Computed values

compound & system & theory & remark & C_Q(¹⁷O) [MHz] \\
\hline
a-In-Zn-O (cation ratio In:Zn = 1:3) & O atom (bonded to 4 Zn; 3.26 Å from the defect) (the higher in coupling of 2 such) at an O vacancy with one H 3.5 Å away (charge -1; as H on metal; the missing O was bonded to 1 In and 3 Zn; the metals nearest to the vacant site are Zn at 1.5 Å, Zn at 2.0 Å, Zn at 2.1 Å, In at 2.1 Å and In at 3.5 Å) & LAK on r2SCAN geometries & such values missed their lab check; a learned potential made the glass; it may ionize in a larger cell; metals trap two of the electrons, and in HSE06 such forms are almost never as stable as charge +1 & 1.68 \\